Computed values

[r²SCAN] diffusion of the pair of substitutional C and a vacancy on Si sites along the (110) twin boundary in MnP-type NiSi (remark: not checked against measurements): defect segregation energy, E_seg, from the NiSi bulk to the boundary (negative for attraction) = -1.69 eV